Calculated properties

compound	space group	case	functional	energy of formation [eV per atom]
In$_3$VO$_6$	R3, No. 146	ferromagnetic order	PBEsol	-1.8